DFT results

zinc-blende SiGe [F-43m], vacancy of Si next to interstitial H, an ordered alloy, in its lowest form at each charge / DD-r2SCAN (remark: not checked against measurements) / lowest eigenvalue of the elastic dipole tensor in charge state 0 (positive for lattice expansion) -12.9 eV / intermediate eigenvalue of the elastic dipole tensor in charge state 0 (positive for lattice expansion) -0.7 eV / largest principal value of the elastic dipole tensor in charge state 0 (positive for lattice expansion) 4.3 eV
4H-SiC [P63mc], O on C's site next to a vacancy of C, in its lowest form at each charge / DFT-r2SCAN (remark: not checked against measurements) / lowest principal value of the force dipole tensor at defect charge q = +1, Fermi level at the top of the valence band (positive when it dilates the crystal) -22.7 eV / middle principal elastic dipole moment at charge +1, Fermi level at VBM (sign convention: positive expands the crystal) -1.3 eV / maximum principal elastic dipole, charge +1, E_F − E_VBM = 0 (positive for expansion) 14.8 eV
C [Fd-3m], As on C's site next to a vacancy of C, in its lowest form at each charge / DFT-HSE06 / lowest principal value of the force dipole tensor at defect charge q = +1, Fermi level at the top of the valence band (positive when it dilates the crystal) -14.6 eV / middle principal elastic dipole moment at charge +1, Fermi level at VBM (sign convention: positive expands the crystal) 30.4 eV / maximum principal elastic dipole, charge +1, E_F − E_VBM = 0 (positive for expansion) 30.4 eV
theta-TaN [#187], Au-for-Ta substitution / DFT-r2SCAN (remark: not checked against measurements) / minimum principal component of the elastic dipole tensor (positive = expansive) 1.2 eV / median of the three elastic dipole tensor eigenvalues (positive when the crystal tends to expand) 10.9 eV / P_1 (elastic dipole principal values ordered P_1 ≥ P_2 ≥ P_3, positive for dilatation of the crystal) 10.9 eV
α-Ti, Co on a lattice site / DFT-r2SCAN (remark: the same calculation in PBEsol missed its lab check) / minimum principal component of the elastic dipole tensor (positive = expansive) -5.4 eV / median of the three elastic dipole tensor eigenvalues (positive when the crystal tends to expand) -5.0 eV / P_1 (elastic dipole principal values ordered P_1 ≥ P_2 ≥ P_3, positive for dilatation of the crystal) -5.0 eV
wurtzite AlN [P63mc], C on N's site, in its lowest form at each charge / DFT-HSE06 (remark: not checked against measurements) / lowest eigenvalue of the elastic dipole tensor in charge state 0 (positive for lattice expansion) 0.9 eV / intermediate eigenvalue of the elastic dipole tensor in charge state 0 (positive for lattice expansion) 7.5 eV / largest principal value of the elastic dipole tensor in charge state 0 (positive for lattice expansion) 7.6 eV
alpha-Ge, As interstitial defect, at the energy minimum of the migration path / DFT-HSE06 (remark: a rival form or path lies close; the same calculation in r2SCAN missed its lab check) / lowest principal value of the force dipole tensor at defect charge q = +1, Fermi level at the top of the valence band (positive when it dilates the crystal) 10.0 eV / middle principal elastic dipole moment at charge +1, Fermi level at VBM (sign convention: positive expands the crystal) 10.8 eV / maximum principal elastic dipole, charge +1, E_F − E_VBM = 0 (positive for expansion) 20.2 eV
sphalerite ZnTe, H interstitial defect, at the energy minimum of the migration path / DFT-HSE06 (remark: a rival form or path lies close; not checked against measurements) / lowest principal value of the force dipole tensor at defect charge q = -1, Fermi level at the top of the valence band (positive when it dilates the crystal) 0.4 eV / middle principal elastic dipole moment at charge -1, Fermi level at VBM (sign convention: positive expands the crystal) 1.7 eV / maximum principal elastic dipole, charge -1, E_F − E_VBM = 0 (positive for expansion) 2.0 eV